Calculated properties

GaMo₂ [I4/mmm] was studied in r2SCAN, where its magnitude of the Ga quadrupole coupling constant equals 20.0 MHz and its highest-frequency Ga NQR line equals 9.98 MHz. Within r2SCAN+rVV10, Sn₂InMnSe₅ [Cmc2₁] (remark: metallic, and in good metals electrons carry most of the heat) is found to have a B/G ratio of 1.90, a longitudinal sound velocity of 2.69 km s⁻¹, a shear-wave speed cs of 1.50 km s⁻¹, an average elastic wave velocity vm of 1.67 km s⁻¹, a θD of 167 K and a glass limit of κ_lat of 0.36 W m⁻¹ K⁻¹. Within r2SCAN+rVV10, BaAg8Te6 [R-3] is found to have a ρλ figure of merit along the worst transport axis of 156 ×10⁻¹⁶ Ω m². Nb₃Ga₂S₆ [R32] was studied in r2SCAN+rVV10, where its volume equals 20.5 Å3/atom. Within r2SCAN, Pt₂IrB₂ [C2/m] is found to have an electronic density of states N(EF) with SO coupling of 0.29 per eV per atom and a cohesive energy with SOC of 5.98 eV per atom. VIn₂Br₆ [R3] was studied in r2SCAN+U+rVV10, where its effective hole mass parallel to the ab plane equals 7.1 m_e and its hole effective mass along [001] equals 16 m_e. Within r2SCAN+rVV10, Ca₅Te₄S [Immm] is found to have an average electron effective mass of 0.42 m_e. Bi₄ScYLa₂ [P2/m] was studied in r2SCAN+rVV10, where its optical reflectivity R at 450 nm equals 43 %, its optical reflectivity R at 550 nm equals 41 %, its optical reflectivity R at 633 nm equals 42 % and its optical reflectivity R at 650 nm equals 42 %. chromium tetrafluoride [I4₁md] was studied in r2SCAN+U shifted to the HSE06 gap, where its long-wavelength refractive index equals 1.70, its ε_inf equals 2.88, its refractive index at 589 nm equals 1.73, its double refraction at long wavelengths equals 0.018, its birefringence (λ = 589 nm) equals 0.025 and its Abbe's number equals 29. TiCsSbO₄ [P2₁/m] was studied in r2SCAN+rVV10, where its conduction-band density-of-states effective mass equals 6.1 m_e, its effective density of states at the conduction band edge at 300 K equals 3.7e+20 cm^-3, its energy separation between the two lowest conduction bands equals 0.23 eV, its effective mass (holes) equals 2.1 m_e, its density of states effective mass of holes equals 2.4 m_e and its NV (300 K) equals 9.6e+19 cm^-3. La6Mg23Ir [Fm-3m] was studied in r2SCAN, where its ħω_p (intraband, unscreened) equals 2.08 eV, its lowest plasmon energy equals 10.90 eV, its negative of the ratio of the real to the imaginary part of the permittivity at 633 nm equals 0.80, its solar absorptance at zero transmittance equals 30 %, its light transmittance τv of a 10 nm layer equals 26 % and its mean imaginary part of the interband dielectric function from 800 to 2500 nm equals 55. Within r2SCAN, BaAu2Ga [Pmmn] is found to have an absorptive part of the interband relative permittivity at 3 eV of 7.5 and an absorptive part of the interband relative permittivity at 5 eV of 5.6.